First-principles data

Compound  Space group  System  Method  Remark  Near-Fermi-level density of states (DOS, window half-width ≈ 0.4 eV) [states/eV per atom]
tetragonal Y2N  I4_1/amd, No. 141  -  r²SCAN  -  0.823
monoclinic AgCu2  C2/m, No. 12  neutral copper monovacancy (V(Cu)) (site 2 of 3), 36-atom supercell  r²SCAN  -  0.291
cubic Y4PdGa12  Im-3m, No. 229  -  PBEsol  doubtful  0.249
alpha-NbPd3  -  aluminum substitutional on palladium (Al(Pd)) (site 2 of 2), site fraction 1/27  HSE06  -  0.405
monoclinic Zr2Ti3V3N4  Pm, No. 6  sulfur substitutional on nitrogen (S(N)) (next to 2 Ti and 4 V), site fraction 1/8  LDA  -  0.697
HfTaB4  P6/mmm  Sc substituting for Hf, 1 in 4  AM05  -  0.205
Nb5S4  I4/m  Cl substituting for S, 1 in 12  HSE06  -  0.373
hexagonal AuCu2  P6_3/mmc, No. 194  -  r2SCAN+SOC  -  0.307
monoclinic Ga6PSb5  Pm, No. 6  -  r2SCAN+D3(BJ)-ATM  -  0.032
orthorhombic Sr5Pb3F  Fmmm, No. 69  -  PBEsol  -  0.589
tetragonal Ti2Al5  I4/mmm, No. 139  neutral aluminum interstitial (Al(i)), 35-atom supercell  LDA  -  0.661
hexagonal SrMg6Au4  P-6m2, No. 187  -  HSE06  -  0.383